{"formula": "interstitial F at the (114)[1-10] symmetric tilt grain boundary in C11b WSi2", "case": "most stable site, one solute atom per 0.82 nm²", "xc": "r²SCAN", "smallest F-Si spacing around the F solute [Å]": 1.64, "F solute charge from Bader analysis [e]": -0.95, "atomic volume of the F solute (Voronoi) [Å³]": 12.1}
{"formula": "interstitial F at the coincidence interface of Si-terminated CoSi2(111) with N-terminated wurtzite AlN(000-1)", "case": "most stable site, one solute atom per 1.10 nm², matched at 9:13 surface cells, rotated by 13.9°, AlN strained by 0.7% and 0.7%", "xc": "r²SCAN", "remark": "an idealized interface, with no sites tried inside the AlN", "smallest F-Si spacing around the F solute [Å]": 1.70, "smallest F-Al spacing around the F solute [Å]": 2.13, "smallest F-Co spacing around the F solute [Å]": 2.15, "F solute charge from Bader analysis [e]": -0.94, "atomic volume of the F solute (Voronoi) [Å³]": 12.4}
{"formula": "interstitial F at the coincidence interface of C54 TiSi2(001) with Si-terminated 3C-SiC(111)", "case": "most stable site, one solute atom per 0.59 nm², matched at 3:7 surface cells, rotated by 10.7°, SiC strained by 1.6% and 1%, with a the shortest axis and c the longest", "xc": "r²SCAN", "remark": "an idealized interface, with no sites tried inside the SiC", "smallest F-Si spacing around the F solute [Å]": 1.65, "smallest F-Ti spacing around the F solute [Å]": 2.12, "F solute charge from Bader analysis [e]": -0.94, "atomic volume of the F solute (Voronoi) [Å³]": 13.6}
{"formula": "interstitial F at the coincidence interface of C54 TiSi2(001) with two sheets of graphene", "case": "most stable site, one solute atom per 0.59 nm², matched at 1:4 surface cells, rotated by 0.1°, graphene strained by -2.8% and -3.4%, with a the shortest axis and c the longest", "xc": "r²SCAN+rVV10", "remark": "an idealized interface, with no sites tried inside the graphene", "smallest F-Si spacing around the F solute [Å]": 1.69, "smallest F-Ti spacing around the F solute [Å]": 2.21, "F solute charge from Bader analysis [e]": -0.92, "atomic volume of the F solute (Voronoi) [Å³]": 15.8}
{"formula": "interstitial F at the coincidence interface of B20 CoSi(001) with O-terminated α-quartz SiO2(0001)", "case": "most stable site, one solute atom per 1.54 nm², matched at 8:7 surface cells, rotated by 0°, SiO2 strained by 2.9% and 1.8%", "xc": "r²SCAN", "remark": "an idealized interface, with no sites tried inside the SiO2; the partner has distorted; may not be fully relaxed; the host has moments that may be an artifact; the interface was relaxed in a higher electronic state", "smallest F-Si spacing around the F solute [Å]": 1.63, "F solute charge from Bader analysis [e]": -0.89, "Hirshfeld-projected local moment on the F impurity atom [μB]": 0.01, "atomic volume of the F solute (Voronoi) [Å³]": 16.1}
{"formula": "F at the coincidence interface of Rh(111) with cubic (3C) SiC(111) terminated by Si", "case": "site of lowest segregation energy, one solute atom per 0.75 nm², near-coincidence match of 4:3 surface cells, in-plane rotation 30°, misfit accommodated by straining SiC 0.7% and 0.7%", "xc": "r²SCAN", "remark": "an idealized interface, with no sites tried inside the SiC", "smallest F-Si spacing around the F solute [Å]": 1.64, "F solute charge from Bader analysis [e]": -0.90, "atomic volume of the F solute (Voronoi) [Å³]": 14.6}
{"formula": "interstitial F at the coincidence interface of Si-terminated CoSi2(111) with β-Si3N4(0001)", "case": "site of lowest segregation energy, one solute atom per 0.49 nm², near-coincidence match of 4:1 surface cells, in-plane rotation 0°, misfit accommodated by straining Si3N4 -1.2% and -1.2%", "xc": "r²SCAN", "remark": "an idealized interface, with no sites tried inside the Si3N4", "smallest F-Si spacing around the F solute [Å]": 1.73, "smallest F-Co spacing around the F solute [Å]": 1.90, "smallest F-N spacing around the F solute [Å]": 2.32, "F solute charge from Bader analysis [e]": -0.87, "atomic volume of the F solute (Voronoi) [Å³]": 12.5}